Al0.1875Ga0.8125N/AlN heterostructure, coherently strained to (0001)-oriented AlN
functional: HSE06 + spin-orbit coupling
remark: this method failed a lab check: barrier for holes
valence band offset (Al0.1875Ga0.8125N relative to AlN): 0.724 eV